DFT results

At the PBEsol ΔSCF on r²SCAN geometries level, an O vacancy defect neighboring an interstitial H atom in monoclinic InGaZnO₄ (P2/m) (Ga and Zn ordered in rows, charge +1, on the O site with 2 Ga at 1.88 to 2.15 Å and 2 Zn at 1.97 Å, atom: Zn with 4 O at 1.96 to 2.20 Å, 2.0 Å from the defect) (remark: such values missed their lab check, which had only other elements) shows a Zn 2p XPS chemical shift relative to the defect-free host of 0.80 eV.